DFT results

At the ωB97M-V//ωB97X-D3(BJ) level, the gas-phase oxidative addition Ir(Me-amd)(CO) + HCl → IrH(Me-amd)Cl(CO) (Me-amd: N,N'-dimethylacetamidinate) (remark: this method missed its lab check on transition metals' reaction enthalpies) shows a reaction enthalpy ΔH_r (298 K) of -212.2 kJ mol⁻¹, a molar Gibbs energy change on reaction at 100 °C and a pressure of 1 bar of -156.4 kJ mol⁻¹, a molar Gibbs energy change on reaction at 200 °C and a pressure of 1 bar of -141.2 kJ mol⁻¹, a molar Gibbs energy change on reaction at 300 °C and a pressure of 1 bar of -126.1 kJ mol⁻¹ and a molar Gibbs energy change on reaction at 400 °C and a pressure of 1 bar of -111.1 kJ mol⁻¹. According to RPBE//PBE0-D3(BJ), the gas-phase reaction Ru(hfac)2(CO)2 → Ru(hfac)2(CO) + CO (hfac: hexafluoroacetylacetonate) (remark: the same calculation in ωB97M-V missed its lab check) has a heat of reaction, ΔH, at 298 K of 156.4 kJ mol⁻¹. At the PW6B95-D3(BJ)//ωB97X-D3(BJ) level, the gas-phase reaction MoOCl4 + H2O2 → MoO(OOH)Cl3 + HCl (remark: the same calculation in ωB97M-V missed its lab check on transition metals' reaction enthalpies) shows a reaction enthalpy ΔH_r (298 K) of -12.0 kJ mol⁻¹. According to PBE0-D3(BJ), the gas-phase reaction Ni(acac)2 + H2 → NiH(acac) + Hacac (acac: acetylacetonato) (remark: not checked against measurements; a ground state's spin is unsure) has a ΔrH(298 K) of 149.2 kJ mol⁻¹ and a ΔS of reaction at T = 298 K and p = 1 bar of 113 J/(mol K).